Calculated properties

Within r2SCAN, PdPtS2 (space group P42/m, No. 84) is found to have a shear modulus μ of 45 GPa and a Young's modulus (Y) of 121 GPa.

Within r2SCAN, RuRh3Al4 (space group Im-3m, No. 229) is found to have a cell volume per atom of 13.2 Å^3/atom.